When gaseous BCl(NH3) (name: amminechloroboron) is calculated with ωB97M-V//ωB97X-D3(BJ) (remark: the ion is at best metastable), the B 2p AO contribution to the excess-electron MO (fragmented anion) is 93 % and the root-mean-square radius of the orbital occupied by the excess electron in the dissociated anion is 1.7 Å. When gaseous BCl3(NMe3) (name: trichloro(trimethylamine)boron) is calculated with ωB97M-V//ωB97X-D3(BJ) (remark: the ion is at best metastable), the B 2p AO contribution to the excess-electron MO (fragmented anion) is 43 %, the Cl 3p AO contribution to the excess-electron MO (fragmented anion) is 27 %, the B 2s AO contribution to the excess-electron MO (fragmented anion) is 18 %, the excess-electron MO character beyond the occupied free-atom AO shells in the dissociated anion is 11 % and the root-mean-square radius of the orbital occupied by the excess electron in the dissociated anion is 1.8 Å.